Crystal & Symmetry & System & Method & Result & observed \\
\hline
AlCu & Pm-3m, No. 221 & - & r2SCAN+rVV10 & ρ_calc 5.86 g/cm^3; energy relative to the most stable decomposition products 66 meV/atom; cohesive energy 4.10 eV/atom; DOS at E_F 0.26 per eV per atom & AlCu (body-centered orthorhombic): density 5.13 g/cm³ \\
C18Fe12Y11 & I-43m, No. 217 & (211) slab & r²SCAN & surface energy σ 1.98 J/m² & - \\
Li3Sr2InO4 & R3m & - & r²SCAN & shear elastic modulus 10 GPa; modulus of elasticity in tension 28 GPa & - \\
Cu20Ge3Si3 & R3m, No. 160 & - & r²SCAN & compression modulus 147 GPa & - \\
As8CdIn4Sn2Zn & P-42m, No. 111 & - & rev-vdW-DF2 & ρ_calc 5.44 g/cm^3; energy relative to the most stable decomposition products 6 meV/atom & - \\
Al3Sc4Tc3Zr2 & P-3m1, No. 164 & - & r²SCAN & compression modulus 126 GPa & - \\
O10SnTa2Te & P1, No. 1 & - & r²SCAN & volume 11.9 A^3/atom & - \\
InKSe & Pmn21, No. 31 & - & DD-r2SCANH with spin-orbit coupling & DD-r²SCANH direct–fundamental gap difference E_g,dir − E_g 0.11 eV & - \\
CaLiMgNaP2 & P3m1, No. 156 & - & r²SCAN & ρ_calc 2.25 g/cm^3; energy relative to the most stable decomposition products 66 meV/atom; cohesive energy 3.12 eV/atom & - \\
La7Mo7O30 & R-3, No. 148 & - & r2SCAN+U & shear elastic modulus 55 GPa; modulus of elasticity in tension 143 GPa & - \\
CoFe2Ni & P2/m, No. 10 & (001) slab & r²SCAN & WF 4.78 eV & - \\
Mo(SO4)S & P4/nmm & - & r2SCAN+U & shear elastic modulus 46 GPa; modulus of elasticity in tension 119 GPa & - \\